Task: estimate the transition-state theory on rev-vdW-DF2//r2SCAN+rVV10 result for the etch step (*N)(*O)2Si(NH2) + HCl(g) → (*O)2SiCl(NH2) + *NH (HCl breaking the Si-N back bond) on amorphous Si₂N₂O with 1.7 × 10¹⁴ NH₂/cm², 3.4 × 10¹⁴ OH/cm² and 3.4 × 10¹⁴ NH/cm² (at the Si that starts bonded to O at 1.63, O at 1.64, N at 1.71 and N at 1.72 Å, whose 1.72 Å bond breaks, 1.18 nm² cell) (remark: r2SCAN+rVV10 missed its lab check on barriers; its edge-sharing tetrahedra may be unusually reactive; one patch of a glass that a learned potential made; one site of one small amorphous model; the surface is metastable, as it has a lower form).
Answer: log10(r/s⁻¹) for barrier crossing per vacant site from the gas at 1 Torr and 250 °C -2.8 and log10(r/s⁻¹) for barrier crossing per vacant site from the gas at 1 Torr and 600 °C -0.7

Q: What does r2SCAN meta-GGA give for an O atom (bonded to 2 In and 2 Ga; 2.51 Å from the defect) at an O vacancy (charge +2; the missing O was bonded to 1 In and 2 Ga; nearest metals Ga at 2.1 Å, Ga at 2.2 Å, In at 2.9 Å, In at 3.3 Å and Ga at 3.4 Å) in amorphous In-Ga-O with In:Ga = 1:2 (remark: such values missed their lab check; a learned potential made the glass)?
A: The C_Q (e²qQ/h) of ¹⁷O is 1.60 MHz and the electric field gradient asymmetry parameter is 0.84.

Task: estimate the HSE06 on r2SCAN geometries result for an O atom (bonded to 2 Ga and 1 Zn; 3.15 Å from the defect) at an O vacancy holding two H (charge +2; as one H on metal and a hydroxyl; the missing O was bonded to 2 Ga and 2 Zn; nearest metals Ga at 1.7 Å, Ga at 2.3 Å, Zn at 2.4 Å, Zn at 2.5 Å and Ga at 3.5 Å) in amorphous Ga-Zn-O with Ga:Zn = 2:1 (remark: such values missed their lab check; a learned potential made the glass).
Answer: C_Q (e²qQ/h) of ¹⁷O 4.97 MHz

Q: What does r2SCAN+rVV10 give for a short-circuited metal-ferroelectric-metal capacitor of P4mm PbTiO₃(001) with RuO₂-terminated SrRuO₃(001) as the metal (17 cation planes thick, ending in PbO, cubic perovskite SrRuO3 strained to fit the film, abrupt single-domain model, with La in place of all the outermost cations at its top interface, polarized away from the top interface) (remark: not checked against measurements; carriers spilled into the film in r2SCAN+rVV10, so barriers and fields reflect a pinned band edge, not the interface)?
A: The zero-field polarization Pz of the local structure in the middle of the film is 79.7 μC/cm².

Q: What does r2SCAN+rVV10//rev-vdW-DF2 give for Mo(NH₃)(PF₃)₂* dissociation to Mo(PF₃)₂* + NH₃* on β-Mo₂N(001) (Mo/N termination) (remark: the same calculation in rev-vdW-DF2 missed its lab check)?
A: The activation energy from the adsorbed reactant is 0.80 eV.

Task: estimate the LAK on r2SCAN geometries result for crystalline Si₃Ge (P-4m2) with 2.5×10²⁰ cm⁻³ of N impurities at 2.08% Ge-site occupancy (ordered alloy, periodic array of neutral dopants, at the undoped r2SCAN lattice, site symmetry m, no spin-orbit coupling) (remark: not checked against measurements; another form is close in energy, and other methods may prefer it).
Answer: energy shift of the lowest minority-spin split CBM level relative to the undoped host -0.086 eV, minority-spin spectral weight of the lowest CBM sublevel 61 %, dopant-induced shift ΔE of the second-lowest sublevel of the minority-spin conduction-band edge 0.102 eV and spectral weight of the second-lowest minority-spin level derived from the conduction-band edge 32 %

Q: What does r2SCAN+rVV10 give for a C atom (in C11H10Co2O5; bonded to O and Co; one of 4 alike) of the adsorbed product of the step CCTBA → CO* + C11H10Co2O5* (CCTBA dissociates at its Co-C bond) on pristine monoclinic HfO₂(1̄11) (coverage 0.76 per nm²) (remark: the product may have lower forms)?
A: The carbon–oxygen bond length is 1.14 Å, the carbon–cobalt bond length is 1.76 Å and the height z (z = 0 at the top heavy atom of the adsorbate-free surface) is 4.6 Å.

Task: estimate the ωB97X-D3(BJ) result for an intermediate local minimum on the potential energy surface of the gas-phase protolysis PtF₆ + CH₃SH → Pt(CH₃S)F₅ + HF (triplet, whose only reacting bonds are the old Pt-F and the new H-F).
Answer: order of the additional fluorine-hydrogen bond between the two reacting species from Mayer analysis 0.18, Hirshfeld group charge Q of the atoms originating from the first reactant -0.71 e and net spin population on the first reactant fragment 0.29

Task: estimate the HISS result for oxygen-vacancy–nitrogen complex near the interface of an amorphous La₂O₃ film on amorphous SiO₂ (1.8 Å into the amorphous La2O3 from interface 1) (remark: one site in one model; a nearby site is lower; a lower state of another sort isn't counted; includes a wider rearrangement of the stack; not checked against measurements).
Answer: binding energy with respect to atomic N (positive = exothermic binding), q = +1 → +1 4.56 eV

Q: What does ωB97M-V/C-PCM//B3LYP-D4 give for the Sn-O hydrolysis step in acidic wet etching of SnO₂ (modeled by the Sn(OH)₃-OSn(OH)₃ cluster) with aqueous H₃O⁺ (2 further explicit waters, etchant at 1 mol/L, hydrolysis) (remark: this method missed its lab check; in ωB97M-V/SMD it lies below a neighboring minimum, so is no barrier from that side; includes the metal's uptake of water; the metal may hold too few waters; forms with a further bridge, which can be much lower, were left out)?
A: The ΔGTS relative to the free reactants for Sn–O bond scission at 25 °C is -43.1 kJ/mol.

Q: What does ωB97M-V//ωB97X-D3(BJ) give for the gas-phase reaction W(CH₃O)F₅ + CH₃OH → W(CH₃O)₂F₄ + HF (remark: this method missed its lab check on activation energies)?
A: The enthalpy barrier at 298 K with respect to the free reactants on the singlet potential energy surface is 49.4 kJ/mol.

Task: estimate the HSE06 hybrid DFT result for Cd incorporated on the In sublattice in cubic In₂O₃ (on the In site with 6 O neighbours at a mean 2.19 Å, net spin 2 μB at charge +1 and 1 μB at charge 0) (remark: the same atoms are lower as another defect; from an extrapolated curve; such barriers missed their lab check, and real ones can be far lower).
Answer: classical activation energy for electron capture at charge +1, from the CC diagram 0.72 eV

Q: What does r2SCAN+rVV10 on rev-vdW-DF2 geometries give for an ordered monolayer of the alkyne C6H10 (Ge-H* + R-C≡CH → Ge-CH=CHR*, R = butyl) on Ge(111) surface whose outermost atoms are each bonded to one terminal H (3.61 molecules per nm², 1 per cell) (remark: not checked against measurements)?
A: The per-molecule reaction energy ΔEr (from the uncoated surface and gaseous reactant, ΔEr < 0 favorable) is -2.26 eV.

Q: What does r2SCAN+rVV10 give for a C atom (in C16H40N4Ta, which has no bond to the surface; bonded to 3 H and C; one of 9 alike) of reacted Ta(NtBu)(NEt2)3 (turned into C16H40N4Ta (with H from the slab, with no bond to the surface)) on Ru(0001) slab with H adatoms in threefold fcc sites at full monolayer coverage (coverage 0.63 per nm²) (remark: other products may be lower)?
A: The carbon–hydrogen bond length is 1.09 Å, the r(C-C) is 1.51 Å and the height z (z = 0 at the top heavy atom of the adsorbate-free surface) is 3.9 Å.

Q: What does binary-encounter-Bethe (BEB) theory on Hartree-Fock orbitals with an ωB97M-V threshold give for gaseous Sn(NH2)2 (name: diamidotin) (remark: not checked against measurements)?
A: The Maxwellian EII rate coefficient at kT_e = 2 eV is 5.6e-16 m³/s and the Maxwellian EII rate coefficient at kT_e = 5 eV is 1.9e-14 m³/s.

Q: What does TASK on r2SCAN+rVV10 geometries give for an MFM capacitor at V = 0 (film: Pca21 Hf₀.₅Zr₀.₅O₂ (001), both electrodes: TaN (111) with Ta termination) (8 cation planes thick, ordered alloy, rock-salt TaN strained to fit the film, abrupt single-domain model, polarization counted from cubic fluorite, with 1/2 O removed and 1/2 N added for each outermost cation at its top interface, polarized away from the top interface) (remark: not checked against measurements; an electrode reconstructed)?
A: The out-of-plane electric field in the film (negative when opposite to the polarization) is 3.3 MV/cm.

Task: estimate the r2SCAN+rVV10 result for a shorted capacitor of wurtzite Al0.67Sc0.33N (0001) between Pt(111) electrodes (8 cation planes thick, ordered alloy with zigzag chains of the rarer cation, fcc Pt strained to fit the film, abrupt single-domain model, with Ga in place of all the outermost cations at its top interface, polarized toward the top interface, planes counted from the interface that the polarization points away from) (remark: not checked against measurements).
Answer: DOS at the Fermi level in cation layer 7 0.011 per eV per cation and DOS at the Fermi level in cation layer 8 0.025 per eV per cation

Task: estimate the r2SCAN meta-GGA result for an In atom (bonded to 6 O; 3.64 Å from the defect) at an O vacancy (charge +2; the missing O was bonded to 3 In and 1 Ga; nearest metals In at 2.1 Å, In at 2.2 Å, In at 2.6 Å, Ga at 2.6 Å and In at 3.6 Å) in amorphous In-Ga-O with In:Ga = 3:1 (remark: not checked against measurements; a learned potential made the glass; without the cell's charged background, about 0.2 eV higher per unit of positive charge; with the core hole its sign may differ).
Answer: ΔEB(In 1s, initial state) with respect to the pristine-film In average -0.17 eV and In 1s binding energy shift in the initial-state approximation, relative to the same atom without the defect 0.12 eV

Task: estimate the optB88-vdW//rev-vdW-DF2 result for the reaction Ir(cod)(Cp)* → Ir(cyclo[CCH2CH2CHCHCH2CH2CH])(Cp)* + H* on Ir(211) precovered with 1.6 (Cp) per nm² (1.82 nm² cell, cod: 1,5-cyclooctadiene) (remark: the same calculation in rev-vdW-DF2 missed its lab check on clean surfaces' barriers; the barrier may be far too high, as the path may not begin at the reactant's lowest pose; the clean surface was searched harder than the layer).
Answer: change in apparent activation energy relative to the clean surface, both measured from the gas phase 0.63 eV

Q: What does r2SCAN on HSE06 geometries give for the complex formed by Mg incorporated on the Hf sublattice and Sr incorporated on the Hf sublattice in ordered Hf₀.₅Zr₀.₅O₂ (space group Pc) (polar orthorhombic phase, Hf and Zr in alternate (001) planes, charge -1, spin 1/2, about C1 symmetry, nucleus: Sr with 7 O at 2.32 to 2.49 Å, part of the defect, 3.2 Å from the atom with the most spin) (remark: this charge is never the stable one; the isotropic part lacks core polarization)?
A: The isotropic ⁸⁷Sr hyperfine coupling constant is -12.3 MHz and the dipolar hyperfine coupling constant T of ⁸⁷Sr (A∥ = a_iso + 2T) is -3.63 MHz.

Task: estimate the RPBE ΔSCF on r2SCAN+rVV10 geometries result for a surface Ta atom (bonded to 5 N, and to 2 C of the adsorbate; 0.6 Å below the adsorbate-free surface's top heavy atom; one of 2 alike) beside intact adsorbed benzene on adsorbate-free cubic-phase TaN(100) with structural distortion (coverage 0.65 per nm²) (remark: its lab check passed, but had no case like this; the thin slab distorts; the surface is metastable, as it has a lower form; the slab is probably too thin, so it may be 0.4 eV off; its calibration, in a metal, may not carry over).
Answer: Ta 4f7/2 core-level binding energy (CLBE, Fermi-level reference, aligned to one measured peak) 23.78 eV

Task: estimate the PBEsol on r2SCAN geometries result for the recoil ejection of I from the surface of initially clean Cu(111) with 6.1 I atoms added per nm² (kick along the outward normal to the I atom, which has 3 I-Cu bonds to the surface and is outermost, 0.66 nm² cell at 0 K) (remark: the same calculation in r2SCAN missed its lab check on differences between elements' cohesive energies).
Answer: unrelaxed binding energy of I (cost of removal as a neutral atom, all atoms fixed) 3.08 eV

Q: What does rev-vdW-DF2 give for P on S's site in free-standing monolayer WS2 (2H) under 2% biaxial compression (remark: depends on the cell's size; a carrier spreads over the cell; a lower bound, as the guest's own compounds aren't counted; not checked against measurements)?
A: The neutral-defect formation energy (tungsten-rich, P from black phosphorus) is 0.84 eV and the neutral-defect formation energy (sulfur-rich, P from black phosphorus) is 2.06 eV.

Q: What does r2SCAN+rVV10 give for wurtzite ZnO with yttrium substituted on 12.5% of cation sites and a compensating cation-vacancy concentration of 6.25% of cation sites (stress-free, one quasi-random Zn39Y6O48 cell, uniform polarization reversal through the layered hexagonal structure) (remark: not checked against measurements; includes an atom's hop to another site)?
A: The activation barrier for ferroelectric switching is 112.9 meV per formula unit and the energy difference between the reversed and initial states at fixed dopant positions is 31.6 meV per formula unit.

Q: What does r2SCAN meta-GGA give for an O atom (bonded to 1 In, 1 Ga and 1 Zn; 2.63 Å from the defect) at an O vacancy with one H 4.1 Å away (charge -1; as H on metal; the missing O was bonded to 2 Ga and 1 Zn; the metals nearest to the vacant site are In at 2.0 Å, In at 2.1 Å, In at 2.4 Å, Ga at 2.8 Å and Ga at 3.5 Å) in InGaZnO₄ with an amorphous structure (remark: not checked against measurements; a learned potential made the glass; it may ionize in a larger cell; metals trap two of the electrons, and in HSE06 such forms are almost never as stable as charge +1; without the cell's charged background, about 0.2 eV higher per unit of positive charge; with the core hole its sign may differ)?
A: The ΔEB(O 1s, initial state) with respect to the pristine-film O average is -0.01 eV and the O 1s binding energy shift in the initial-state approximation, relative to the same atom without the defect is -0.40 eV.

Q: What does transition-state theory with Eckart tunneling on ωB97M-V//ωB97X-D3(BJ) give for the gas-phase abstraction Rh(cod)Cp + F → Rh(cyclo[CH2CH2CHCHCH2CHCHCH])Cp + HF (cod: 1,5-cyclooctadiene) (remark: not checked against measurements; in ωB97M-V at 300 °C it's limited by collisions, so only an upper bound; overstated, as the saddle lies below the reactants)?
A: The base-10 logarithm of the high-pressure-limit probability of reaction per collision at 100 °C is 0.0, the base-10 logarithm of the high-pressure-limit probability of reaction per collision at 200 °C is 0.0, the base-10 logarithm of the high-pressure-limit probability of reaction per collision at 300 °C is 0.0 and the base-10 logarithm of the high-pressure-limit probability of reaction per collision at 400 °C is 0.0.

Task: estimate the ωB97M-V/SMD//B3LYP-D4 result for the aqueous cleavage of the Si-Cl bond of Si(SiH3)3-Cl (a cluster model of silicon after a halogen's etch) by HF2⁻ (3 further explicit waters, etchant at 1 mol/L, associative path) (remark: this method missed its lab check; no saddle was found, so a constrained structure stands in for it).
Answer: second-step (Si–Cl bond scission) transition-state electronic energy relative to the reactants at infinite separation -81.0 kJ/mol

Task: estimate the HSE06-D3(BJ)//r2SCAN+rVV10 result for the etch step (*Si)2(*SiI)SiI + H(g) → Si-H-Si, with the radical bridging the two atoms whose bond has parted (H• breaking the Si-Si back bond) on (2×1) Si(100) with one iodine atom chemisorbed on each atom of the surface dimers (1.18 nm² cell) (remark: not checked against measurements; includes the strain of a crowded layer).
Answer: ΔE (separated reactants → product) -0.86 eV

Task: estimate the r2SCAN on HSE06 geometries result for the complex formed by Si incorporated on the Zr sublattice and Ti incorporated on the Zr sublattice in monoclinic ZrO₂ (charge +1, spin 1/2, about C1 symmetry, nucleus: O with 1 Si at 1.67 Å and 2 Zr at 2.46 to 2.64 Å, 2.14 Å from the atom with the most spin) (remark: a lower, rearranged state exists).
Answer: ¹⁷O quadrupolar coupling constant CQ 6.43 MHz and net unpaired spin inside the atomic Voronoi polyhedron 0.401 electrons

Q: What does binary-encounter-Bethe (BEB) theory on G0W0 levels//ωB97X-D3(BJ) give for gaseous ZnCp2 (name: bis(cyclopentadienyl)zinc) (remark: not checked against measurements)?
A: The Maxwellian EII rate coefficient at kT_e = 2 eV is 1.3e-15 m³/s, the Maxwellian EII rate coefficient at kT_e = 3 eV is 8.2e-15 m³/s, the Maxwellian EII rate coefficient at kT_e = 5 eV is 4.3e-14 m³/s and the Maxwellian EII rate coefficient at kT_e = 10 eV is 2e-13 m³/s.

Q: What does rev-vdW-DF2 give for an ordered monolayer of the thiol C4H10S (R-SH → RS* + H*, R = butyl, H* on a surface anion) on bare tetragonal SrTiO3(001), SrO-ended (remark: this kind of calculation missed its lab check; at one density or more, protons moved, so the layer isn't quite the equation's product)?
A: The packing density with the lower energy per molecule (3.3 vs. 4.95) is 3.30 molecules/nm².

Task: estimate the r2SCAN meta-GGA result for an O atom (bonded to 2 In and 1 Ga; 3.18 Å from the defect) at interstitial H (charge -1; as a hydroxyl; nearest metals Ga at 2.4 Å, Ga at 2.7 Å, In at 2.7 Å, Ga at 2.8 Å and In at 3.2 Å) in amorphous In-Ga-O with In:Ga = 1:5 (remark: such values missed their lab check; a learned potential made the glass; it may ionize in a larger cell; metals trap two of the electrons, and in HSE06 such forms are almost never as stable as charge +1).
Answer: C_Q (e²qQ/h) of ¹⁷O 4.56 MHz and electric field gradient asymmetry parameter 0.67